PBEsol+D3(BJ) gives MgHgZn₂Te₄ in No. 156 ((0001) biaxial strain, ε = -1%) a calculated band gap of 0.38 eV.
vdW-DF gives La₂ScSnN in No. 123 a volume of 25.2 Å³/atom.
HSE predicts that CsScSe₂ in No. 164 has a calculated smallest direct gap of 2.495 eV.
mBEEF gives K₂AcSbTe₄ in No. 10 a volume of 39.1 Å³/atom.